First-principles data

[rev-vdW-DF2] GeSnBr2I2 [R3m, #160]: mass per unit volume = 4.818 g cm⁻³, mean NN distance = 2.993 Å, lattice parameter a = 4.253 Å, c lattice constant = 39.93 Å, average distance from the Ge site to its 6 nearest neighbors = 2.951 Å
[GGA-PBEsol] B2 CoAl [Pm-3m], +1.5% uniaxial strain along [111]: lowest Γ-point phonon frequency excluding acoustic modes (imaginary reported as negative) = 318.9 cm⁻¹
[AM05] indium arsenide, +2% biaxial strain parallel to (110): lowest Γ-point phonon frequency excluding acoustic modes (imaginary reported as negative) = 201.9 cm⁻¹
[optB86b-vdW] BaSrFeBiO6 [F-43m, #216], under 4 GPa pressure (remark: not the ground state): net magnetization = 0.29 Bohr magnetons per atom
[vdW-DF-cx] Rh [P63/mmc]: lowest Γ-point phonon frequency excluding acoustic modes (imaginary reported as negative) = 92.10 cm⁻¹
[GGA-PBE] ZnCo2Ge [Fm-3m], on the lattice of FeCo2Ge: near-Fermi-level density of states (DOS, window half-width ≈ 0.2 eV) = 0.683 states/eV per atom, average band velocity magnitude at EF = 2.497 10⁵ m/s, spin polarization near the Fermi level = 16.58 %, maximum spin magnetic moment on a single atom = 0.070 μB
[r²SCAN] rutile SnO2 [P42/mnm], -2% biaxial strain in the (110) plane: strain energy per atom = 17.64 meV per atom, average in-plane normal stress (+ tensile, − compressive) = -12.20 GPa
[GGA-PBE] Sn2SSe, sheet, +1.2% uniaxial strain along a shortest lattice vector (remark: doubtful): ionization potential (IP) = 4.34 eV
[GGA-PBE] HfAu [Pm-3m, #221]: ΔHf = -0.43 eV atom⁻¹
[PBE0] SnGe3Te4 [Cm], -0.5% biaxial strain in the (001) plane: computed energy gap = 1.36 eV
[r²SCAN] palladium silicide [Fm-3m, #225] (remark: without LO-TO splitting): ω_max(Γ) = 317 cm⁻¹
[GGA-PBEsol] Sr2CaMoO6 [Fm-3m, #225] (remark: doubtful): harmonic average of the effective mass of holes over crystal directions = 1.602 m0
[vdW-DF-C09] 1T-HfS2 [P-3m1]: atomic volume = 21.3 Å^3/atom
[HSE06@PBE] Cd3Hg3Be5ZnS12 [P31m, #157], -4.5% biaxial strain parallel to (0001): computed minimum vertical band gap = 1.317 eV
[PET-OMat-S (machine-learned potential)] FeCo3PtNi3 [P4mm, #99]: atomic volume = 11.6 Å^3/atom
[GGA-PBE] Na2Li2OSe [R3m, #160], under 3 GPa pressure: computed minimum vertical band gap = 1.850 eV